First-principles data

* N_O defect in amorphous InGaZnO4 with a low mass density of 5.24 g cm⁻³, O site originally coordinated by two Ga at 1.81 and 1.85 Å and one Zn at 2.01 Å: HISS (remark: a learned potential made the glass; not checked against measurements, and a related check on crystals missed; a single hole may be bound too weakly; one site in one model; may include the glass's own relaxation; includes a lasting rearrangement of the glass) effective correlation energy U 1.06 eV